Computed values

According to r2SCAN meta-GGA, aluminum on the iridium sublattice at the asymmetric Σ75 boundary between (3 4̄ 0) and (2 1̄1 10) grains of CsCl-type IrAl misoriented by 52.2° (lowest arrangement found, 2.98 antisite atoms per nm²) (remark: not checked against measurements; a lower structure may exist) has a total segregation energy divided by the number of antisite atoms (from substitutional sites in bulk IrAl, negative if bound) of -2.43 eV.